First-principles data

crystal, system, functional, remark, result
polar orthorhombic (Pca21) HfO2 with Sn on 6.25% of the cation sites, "(111) film at 0% biaxial strain, one quasi-random Hf30Sn2O64 cell, single domain, axis 1 the long one and 3 along the polarization as counted from fluorite", PBEsol, not checked against measurements, "piezoelectric constant d33,f of a clamped film (along its normal) -2.00 pm/V"
Gd-doped wurtzite AlN with Gd on 33.3% of cation sites, "(0001) layer biaxially strained by +1%, one quasi-random Al₃₂Gd₁₆N₄₈ structure, one polar domain", LDA, the same calculation in r2SCAN+rVV10 missed its lab check, "piezoelectric constant d33,f of a clamped film (along its normal) 10.04 pm/V"
polar orthorhombic (Pca21) ZrO2 with Mg on 3.12% of the cation sites and compensating vacancies on 1.56% of the O sites, "(111) film at -3% biaxial strain, one quasi-random Zr31MgO63 cell, single domain, axis 1 the long one and 3 along the polarization as counted from fluorite", PBEsol, not checked against measurements, "piezoelectric constant d33,f of a clamped film (along its normal) -5.24 pm/V"
Sc-doped wurtzite GaN with Sc on 33.3% of cation sites, "(0001) layer biaxially strained by 0%, one quasi-random Ga₃₂Sc₁₆N₄₈ structure, one polar domain", LDA, the same calculation in r2SCAN+rVV10 missed its lab check, "piezoelectric constant d33,f of a clamped film (along its normal) 7.90 pm/V"
"Zn and Ti co-doped wurtzite AlN (8.33% and 8.33% of cation sites, respectively)", "(0001) layer biaxially strained by +3%, one quasi-random Al₄₀Zn₄Ti₄N₄₈ structure, one polar domain", LDA, the same calculation in r2SCAN+rVV10 missed its lab check, "piezoelectric constant d33,f of a clamped film (along its normal) 12.72 pm/V"
In-doped wurtzite GaN with In on 8.33% of cation sites, "(0001) layer biaxially strained by 0%, one quasi-random Ga₄₄In₄N₄₈ structure, one polar domain", PBEsol, the same calculation in r2SCAN+rVV10 missed its lab check, "piezoelectric constant d33,f of a clamped film (along its normal) 2.19 pm/V"
wurtzite Al0.67Sc0.33N with Y on 8.33% of the cation sites, "(0001) film at -2% biaxial strain, one quasi-random Al28Sc16Y4N48 cell, single domain", LDA, the same calculation in r2SCAN+rVV10 missed its lab check, "piezoelectric constant d33,f of a clamped film (along its normal) 10.19 pm/V"
polar orthorhombic (Pca21) ZrO₂ with Al on 6.25% of the cation sites and compensating vacancies on 1.56% of the O sites, "single-domain (111) epitaxial film at +2% in-plane biaxial strain, single Zr₃₀Al₂O₆₃ SQS, 1 ∥ long axis, 3 ∥ polarization defined relative to the fluorite phase", PBEsol, not checked against measurements; functionals disagree widely, "piezoelectric constant d33,f of a clamped film (along its normal) 3.13 pm/V"
polar orthorhombic (Pca21) HfO₂ with Al on 18.8% of the cation sites and compensating vacancies on 4.69% of the O sites, "at zero stress, single quasirandom Hf₂₆Al₆O₆₁ supercell without domain walls, tensor axes: 1 long axis, 3 along P (P = 0 in fluorite)", r2SCAN+rVV10, not checked against measurements; the polar phase is strongly distorted, "piezoelectric constant d33,f of a clamped film (along c) -14.30 pm/V"
polar o-Hf₀.₅Zr₀.₅O₂ with 6.25% of the cations replaced by Ti, "single-domain (111) epitaxial film at +3% in-plane biaxial strain, single Hf₁₅Zr₁₅Ti₂O₆₄ SQS, 1 ∥ long axis, 3 ∥ polarization defined relative to the fluorite phase", r2SCAN+rVV10, not checked against measurements; linear only in small strains; functionals disagree widely, "piezoelectric constant d33,f of a clamped film (along its normal) 8.25 pm/V"
La-doped wurtzite AlN with La on 33.3% of cation sites, "(0001) layer biaxially strained by -3%, one quasi-random Al₃₂La₁₆N₄₈ structure, one polar domain", PBEsol, the same calculation in r2SCAN+rVV10 missed its lab check; functionals disagree widely, "piezoelectric constant d33,f of a clamped film (along its normal) 2.43 pm/V"
"Ca and Zr co-doped wurtzite AlN (16.7% and 16.7% of cation sites, respectively)", "(0001) layer biaxially strained by +1%, one quasi-random Al₃₂Ca₈Zr₈N₄₈ structure, one polar domain", r2SCAN+rVV10, this method missed its lab check, "piezoelectric constant d33,f of a clamped film (along its normal) 9.92 pm/V"
wurtzite AlN with La on 16.7% of the cation sites, "(0001) film at +1% biaxial strain, one quasi-random Al40La8N48 cell, single domain", r2SCAN+rVV10, this method missed its lab check, "piezoelectric constant d33,f of a clamped film (along its normal) 4.51 pm/V"
In-doped wurtzite AlN with In on 33.3% of cation sites, "(0001) layer biaxially strained by +3%, one quasi-random Al₃₂In₁₆N₄₈ structure, one polar domain", LDA, the same calculation in r2SCAN+rVV10 missed its lab check, "piezoelectric constant d33,f of a clamped film (along its normal) 7.38 pm/V"
"wurtzite AlN doped with Zr (6.25% of cation sites), charge-compensated by cation vacancies (2.08% of cation sites)", "(0001) layer biaxially strained by +1%, one quasi-random Al₄₄Zr₃N₄₈ structure, one polar domain", r2SCAN+rVV10, this method missed its lab check, "piezoelectric constant d33,f of a clamped film (along its normal) 7.65 pm/V"
polar orthorhombic (Pca21) HfO2 with Ca on 6.25% of the cation sites and compensating vacancies on 3.12% of the O sites, "(001) film at 0% biaxial strain, one quasi-random Hf30Ca2O62 cell, single domain, axis 1 the long one and 3 along the polarization as counted from fluorite", r²SCAN, not checked against measurements, "piezoelectric constant d33,f of a clamped film (along its normal) -2.74 pm/V"
Sc-doped wurtzite AlN with Sc on 8.33% of cation sites, "(0001) layer biaxially strained by 0%, one quasi-random Al₄₄Sc₄N₄₈ structure, one polar domain", r²SCAN, not checked against measurements, "piezoelectric constant d33,f of a clamped film (along its normal) 5.12 pm/V"
polar orthorhombic (Pca21) Hf₀.₅Zr₀.₅O₂ with Ca on 3.12% of the cation sites and compensating vacancies on 1.56% of the O sites, "single-domain (111) epitaxial film at -1% in-plane biaxial strain, single Zr₁₆Hf₁₅CaO₆₃ SQS, 1 ∥ long axis, 3 ∥ polarization defined relative to the fluorite phase", PBEsol, not checked against measurements, "piezoelectric constant d33,f of a clamped film (along its normal) -2.77 pm/V"
Mg-doped wurtzite ZnO with Mg on 50% of cation sites, "(0001) layer biaxially strained by -2%, one quasi-random Zn₂₄Mg₂₄O₄₈ structure, one polar domain", r²SCAN, the same calculation in r2SCAN+rVV10 missed its lab check, "piezoelectric constant d33,f of a clamped film (along its normal) 5.06 pm/V"
"Zn and Zr co-doped wurtzite AlN (8.33% and 8.33% of cation sites, respectively)", "(0001) layer biaxially strained by +3%, one quasi-random Al₄₀Zn₄Zr₄N₄₈ structure, one polar domain", PBEsol, the same calculation in r2SCAN+rVV10 missed its lab check, "piezoelectric constant d33,f of a clamped film (along its normal) 12.76 pm/V"
"Y- and Nb-codoped o-ZrO₂ (Pca2₁), Y at 6.25% and Nb at 6.25% of the cation sublattice", "single-domain (001) epitaxial film at 0% in-plane biaxial strain, single Zr₂₈Y₂Nb₂O₆₄ SQS, 1 ∥ long axis, 3 ∥ polarization defined relative to the fluorite phase", r²SCAN, not checked against measurements, "piezoelectric constant d33,f of a clamped film (along its normal) -4.32 pm/V"
polar orthorhombic (Pca21) HfO₂ with Be on 3.12% of the cation sites and compensating vacancies on 1.56% of the O sites, "single-domain (001) epitaxial film at +2% in-plane biaxial strain, single Hf₃₁BeO₆₃ SQS, 1 ∥ long axis, 3 ∥ polarization defined relative to the fluorite phase", r²SCAN, not checked against measurements, "piezoelectric constant d33,f of a clamped film (along its normal) -7.60 pm/V"
polar orthorhombic (Pca21) HfO₂ with Sc on 6.25% of the cation sites and compensating vacancies on 1.56% of the O sites, "single-domain (111) epitaxial film at -2% in-plane biaxial strain, single Hf₃₀Sc₂O₆₃ SQS, 1 ∥ long axis, 3 ∥ polarization defined relative to the fluorite phase", PBEsol, not checked against measurements, "piezoelectric constant d33,f of a clamped film (along its normal) -2.28 pm/V"
polar orthorhombic (Pca21) ZrO₂ with In on 6.25% of the cation sites and compensating vacancies on 1.56% of the O sites, "single-domain (111) epitaxial film at -2% in-plane biaxial strain, single Zr₃₀In₂O₆₃ SQS, 1 ∥ long axis, 3 ∥ polarization defined relative to the fluorite phase", r²SCAN, not checked against measurements, "piezoelectric constant d33,f of a clamped film (along its normal) -4.10 pm/V"
"polar orthorhombic Hf₀.₅Zr₀.₅O₂ (Pca2₁) with N on 3.12% of anion sites, charge-compensated by vacancies on 1.56% of O sites", "single-domain (001) epitaxial film at +2% in-plane biaxial strain, single Hf₁₆Zr₁₆O₆₁N₂ SQS, 1 ∥ long axis, 3 ∥ polarization defined relative to the fluorite phase", PBEsol, not checked against measurements, "piezoelectric constant d33,f of a clamped film (along its normal) -4.88 pm/V"
"Zn and Si co-doped wurtzite AlN (16.7% and 16.7% of cation sites, respectively)", "(0001) layer biaxially strained by 0%, one quasi-random Al₃₂Zn₈Si₈N₄₈ structure, one polar domain", r²SCAN, the same calculation in r2SCAN+rVV10 missed its lab check, "piezoelectric constant d33,f of a clamped film (along its normal) 2.95 pm/V"
"Ca and Zr co-doped wurtzite GaN (8.33% and 8.33% of cation sites, respectively)", "(0001) layer biaxially strained by +2%, one quasi-random Ga₄₀Ca₄Zr₄N₄₈ structure, one polar domain", r2SCAN+rVV10, this method missed its lab check, "piezoelectric constant d33,f of a clamped film (along its normal) 5.77 pm/V"
polar orthorhombic (Pca21) ZrO2 with Ca on 3.12% of the cation sites and compensating vacancies on 1.56% of the O sites, "(111) film at +1% biaxial strain, one quasi-random Zr31CaO63 cell, single domain, axis 1 the long one and 3 along the polarization as counted from fluorite", LDA, not checked against measurements, "piezoelectric constant d33,f of a clamped film (along its normal) -0.51 pm/V"
"Zn and Si co-doped wurtzite AlN (8.33% and 8.33% of cation sites, respectively)", "(0001) layer biaxially strained by +3%, one quasi-random Al₄₀Zn₄Si₄N₄₈ structure, one polar domain", r²SCAN, the same calculation in r2SCAN+rVV10 missed its lab check, "piezoelectric constant d33,f of a clamped film (along its normal) 6.64 pm/V"
polar orthorhombic (Pca21) Hf₀.₅Zr₀.₅O₂ with Sc on 18.8% of the cation sites and compensating vacancies on 4.69% of the O sites, "at zero stress, single quasirandom Hf₁₃Zr₁₃Sc₆O₆₁ supercell without domain walls, tensor axes: 1 long axis, 3 along P (P = 0 in fluorite)", HSE06, not checked against measurements; the polar phase is strongly distorted; a more distorted form of the stress-free polar phase is lower; functionals disagree widely, "piezoelectric constant d33,f of a clamped film (along c) 4.90 pm/V"
wurtzite GaN with Ca on 33.3% of the cation sites and Nb on 16.7% of the cation sites, "stress-free, one quasi-random Ga24Ca16Nb8N48 cell, single domain", LDA, the same calculation in r2SCAN+rVV10 missed its lab check; functionals disagree widely, "piezoelectric constant d33,f of a clamped film (along c) 14.56 pm/V"
Lu-doped wurtzite AlN with Lu on 33.3% of cation sites, "(0001) layer biaxially strained by -1%, one quasi-random Al₃₂Lu₁₆N₄₈ structure, one polar domain", PBEsol, the same calculation in r2SCAN+rVV10 missed its lab check, "piezoelectric constant d33,f of a clamped film (along its normal) 8.51 pm/V"